| Compound | Space group | System | Method | Remark | ω_max(Γ) [1/cm] |
|---|---|---|---|---|---|
| InBiTa2O8 | P-1 | +1.6% biaxial strain in the (001) plane, other dimensions held | DFT (r2SCAN) | without LO-TO splitting | 863 |